Ru4Ir3 [P3m1], at 3 GPa by PBEsol -> dilatation ΔV/V -0.797 %
Hg6PAs [P-6m2], at 0.5 GPa by PBE+D3(BJ) -> dilatation ΔV/V -0.960 %